* tetragonal ordered Hf<sub>0.5</sub>Ti<sub>0.5</sub>S<sub>2</sub> in P-4m2: MACE-MPA-0 (machine-learned potential) V/N 19.2 A^3/atom
* triclinic PbAgF<sub>6</sub> in P-1, on the lattice of AgSnF6: DFT (PBE) calculated electronic band gap 0.00 eV
* trigonal NiCoRuSi<sub>6</sub> in P3m1, at 4.5 GPa: DFT (PBEsol) a-axis lattice constant 3.789 angstrom, length of lattice vector c 9.454 angstrom, ρ 5.469 g/cm³, mean NN distance 2.296 angstrom
* Ga4Al2P3Sb3 in P-4m2, -1.2% uniaxial strain along [110]: PW91 (remark: doubtful: the gap is so narrow that the bands may be inverted) effective mass of electrons 0.05 mₑ